DFT results

Ba3CoNb2O9 in P-3m1 | r²SCAN+U | √⟨u_c²⟩ of Ba at 298 K: 0.077 Å | root mean square atomic displacement (Ba, ⊥ c, 298 K): 0.078 Å | √⟨u_c²⟩ of Co at 298 K: 0.071 Å | root mean square atomic displacement (Co, ⊥ c, 298 K): 0.067 Å | √⟨u_c²⟩ of Nb at 298 K: 0.055 Å | root mean square atomic displacement (Nb, ⊥ c, 298 K): 0.058 Å
Mo₂Ga₂C in P6₃/mmc, C 1s, reference: graphite, in space group 194 | r2SCAN | Fermi-referenced EB: 283.62 eV | shift in binding energy: -0.78 eV | initial-state core-level shift: 0.40 eV | screening contribution to ΔEB: -1.17 eV